DFT results

formula  space group  case  method  remark  result
Al2CuCo2  R-3m  -  DFT-PBE  -  density of electronic states g(E) within roughly 0.2 eV on either side of the Fermi level 1.093 states/eV per atom; spin polarization around the Fermi energy -57.84 %; largest on-site spin moment 1.321 μ_B
AlGaSb2  C2/m  -1% biaxial strain in the (001) plane  DFT-r2SCAN  doubtful: the k-mesh, or the interpolation on it, may be too coarse  density of electronic states g(E) within roughly 0.2 eV on either side of the Fermi level 0.318 states/eV per atom; mean magnitude of the group velocity on the Fermi surface 10.48 10⁵ m/s
SrTi2ZrO6  P4/mmm  -  TPSS  -  density of electronic states g(E) within roughly 0.2 eV on either side of the Fermi level 0.479 states/eV per atom
PbAl2  P-3m1  -  PBEsol+D3(BJ)  -  density of electronic states g(E) within roughly 0.2 eV on either side of the Fermi level 0.463 states/eV per atom; mean magnitude of the group velocity on the Fermi surface 12.28 10⁵ m/s